Calculated properties

formula	symmetry	theory	E_f [eV/atom]
In7NAs3P3	R3m	r²SCAN	-0.24